PBE gives YTh2HO5 in #156 a theoretical least direct gap of 4.13 eV.

HSE06 predicts that InPaF6 in Cmme has a theoretical least direct gap of 2.74 eV.

r²SCANh gives Ra2AcBiO6 in #12 a theoretical least direct gap of 3.77 eV, a density of 9.03 g/cm³ and an energy above competing phases of -76 meV/atom.

HSE06 gives Cs3TlF6 in #148 a theoretical least direct gap of 6.04 eV.